First-principles data

Formula	Symmetry	System	Functional	Remark	Calculated minimum direct band gap [eV]
orthorhombic BaK2Si4	Ima2	(001)-plane biaxial strain: +1.5%	HSEsol	-	1.840
Pb2PNbO6	Pmm2	-	LAK	doubtful: the gap is so narrow that the bands may be crossed or inverted	1.093
cubic KCsO	F-43m	-	PBE0	-	4.533
Hf2SnSiO8	I-4m2	-1% biaxial strain in the (001) plane	PBE0@PBE	-	6.177